Simulation summary

Compound & Space group & System & Theory & Relative permittivity ε$_r$ (static, AMSET input) & Effective phonon energy for polar optical scattering [meV] \\
\hline
Hg$_2$Cd$_5$Zn$_2$Te$_3$Se$_6$ & P1, #1 & temperature: 300, carriers: electrons, doping: 19 & phonons at Γ and the response to a field (r²SCAN+rVV10) & 12.4 & 18 \\
rock-salt CaSe & Fm-3m, #225 & temperature: 300, carriers: holes, doping: 19 & phonons at Γ and the response to a field (r²SCAN+rVV10) & 10.7 & 33 \\
In$_8$Ga$_3$AlAs$_{12}$ & I-4, #82 & temperature: 300, bands: hse06, carriers: electrons, doping: 19 & phonons at Γ and the response to a field (r²SCAN) & 15.0 & 29 \\